{"compound": "NaCdSb", "space_group": "No. 62", "system": "(010) surface plane, t_film = 7.1 Å", "method": "DFT (LDA)", "electron affinity χ [eV]": 3.98}